| crystal | space group | case | method | remark | result |
|---|---|---|---|---|---|
| (010)-oriented monoclinic BaCs₂I₄ surface | C2/m | slab thickness = 12.7 Å | r2SCAN | - | electron affinity 2.00 eV |
| tetragonal Al₆CoIrNi₄ | I4mm | neutral Co antisite on the Ni site (site 1 of 4), pure-element reservoirs, 24-atom supercell | HSE06 | doubtful: it includes the strain energy of another functional's geometry | formation energy -0.89 eV |
| SnGe2Se2Te | Cmc21 | - | HSE06 | - | lattice constant a 17.80 Å; lattice constant b 6.260 Å; lattice constant c 6.160 Å; density 5.319 g/cm³; mean distance to the nearest neighbour 2.675 Å; shortest distance between two atoms 2.525 Å |
| monoclinic Cs₂Rb₂SSe₄Te | Cm | - | MS0 | - | theoretical band gap 1.42 eV |
| hexagonal AsC₂SnTa₄ | P6̄m2 | neutral Sn antisite on the As site, 32-atom supercell | TASK | - | density of states within about 0.4 eV of the Fermi level 0.352 states/eV per atom |
| (100)-oriented orthorhombic Cd₂S₃Zn surface | Pmn2₁ | slab thickness = 8.0 Å | HSE06 | - | theoretical band gap 2.88 eV |
| orthorhombic CHfTi₂ | Cmmm | neutral O interstitial, pure-element reservoirs, 36-atom supercell | r2SCAN | - | formation energy -5.45 eV |
| (311)-oriented cubic Mg₂Si surface | - | slab thickness = 22.9 Å | HSE12s | - | ionization potential 3.91 eV |
| monoclinic Ag₃AsO₈PSc | Cm | - | SevenNet-l3i5 (machine-learned potential) | - | formation energy -1.57 eV/atom |
| tetragonal BaIn₂IrPd | P4/nmm | - | PBEsol | - | theoretical band gap 0.00 eV |
| AuPdSbSn | - | (112̄0)-oriented film, ≈8 Å thick, Sn → Pb substitution at the outermost Sn sites | HSE06 | - | theoretical band gap 0.00 eV |
| orthorhombic Hf₂N₂SnTiZn₂ | Amm2 | - | HSE06 | - | theoretical band gap 0.00 eV |
| (110)-oriented tetragonal Ga₃NiRh₂ surface | P4/mmm | slab thickness = 8.5 Å | PBEsol | - | density of states within about 0.2 eV of the Fermi level 0.413 states/eV per atom |
| HNiOCl | Cm | Pd substituting for Ni, 1 in 9 | PBEsol | - | substitution energy 1.28 eV |
| tetragonal CrIr₄ | I4/m | - | r2SCAN | - | lattice constant a 6.008 Å; lattice constant c 3.787 Å; density 19.94 g/cm³; mean distance to the nearest neighbour 2.644 Å; shortest distance between two atoms 2.639 Å |
| trigonal Hg₅S₆Zn | P3m1 | neutral native Hg interstitial, 36-atom supercell | AM05 | - | theoretical gap between filled and empty levels 0.043 eV |